## Mo/4H-SiC(0001) metal-semiconductor junction
r2SCAN with HSE06 band edges results
remark: this method failed its lab check
n-type SBH: 0.99 eV
p-type SBH: 2.14 eV
observed: Mo on SiC (4H): Schottky barrier for electrons 1.04 eV ((0001) face, as deposited, I-V); Mo on SiC (6H): Schottky barrier for holes 1.6 eV (300 K, p-type, I-V)

## BaPdS$_{2}$(110) (Cmcm) with a Fe$_{3}$Al(110) (Fm$\bar{3}$m) overlayer
r2SCAN+rVV10 results
shortest interatomic distance across the interface: 2.22 Å
interface dipole: 1.83 eV

## P63mc GaN(11-20) on Pnma LaInO3(110)
r2SCAN+rVV10 results
W$_{sep}$: 1.99 J m⁻²
shortest interatomic distance across the interface: 1.86 Å
interface dipole: 1.13 eV

## DyH$_{2}$(111) (Fm$\bar{3}$m) with a ZrTe$_{2}$(0001) (P$\bar{3}$m1) overlayer
r2SCAN+rVV10 results
W$_{sep}$: 0.95 J m⁻²
shortest interatomic distance across the interface: 2.81 Å
contact potential difference: 2.16 eV

## YOF(0001) (R$\bar{3}$m) with a ScPt$_{3}$(111) (Pm$\bar{3}$m) overlayer
r2SCAN+rVV10 results
shortest interatomic distance across the interface: 2.07 Å
interface dipole: 1.10 eV

## TiS$_{2}$(0001) (P$\bar{3}$m1) with a NbN(10$\bar{1}$0) (P$\bar{6}$m2) overlayer
r2SCAN+rVV10 results
shortest interatomic distance across the interface: 3.13 Å
interface dipole: -0.36 eV

## I-42d CuGaSe2(110) on I-42d MgSiAs2(110)
r2SCAN+rVV10 with dielectric-dependent hybrid r2SCAN band edges results
remark: this method missed its lab check
valence band step from the substrate to the film: 0.31 eV
conduction band step from the substrate to the film: -0.35 eV

## SiO$_{2}$/Si(001):Ge_Si, interface site, abrupt model, 1.69·10¹⁴ at./cm²
HSE06 results
remark: an idealized interface; this method failed its lab check
E(impurity at interface) − E(impurity in bulk Si): -0.05 eV
dopant-induced potential step at the SiO$_{2}$/Si interface (positive when SiO$_{2}$ bands rise relative to Si): -0.02 eV

## GaN(10$\bar{1}$0) (P6$_{3}$mc) with a NbN(100) (Fm$\bar{3}$m) overlayer
r2SCAN+rVV10 results
remark: this method failed a lab check: work of separation
W$_{sep}$: 1.86 J m⁻²

## film of ScAl$_{3}$(100) (Pm$\bar{3}$m) on PbBr$_{2}$(001) (Pnma)
r2SCAN+rVV10 with HSE06 band edges results
remark: this method failed a lab check: a barrier's change between two metals on one substrate
p-type SBH: 3.03 eV

## R-3 TiNb3O6(10-11) on P-3m1 HfSe2(0001)
r2SCAN+rVV10 results
W$_{sep}$: 0.38 J m⁻²
shortest interatomic distance across the interface: 2.82 Å
interface dipole: -0.51 eV

## RbF(100) (Fm$\bar{3}$m) with a MnSb(10$\bar{1}$0) (P6$_{3}$/mmc) overlayer
r2SCAN+rVV10 results
remark: this method failed a lab check: work of separation
W$_{sep}$: 0.20 J m⁻²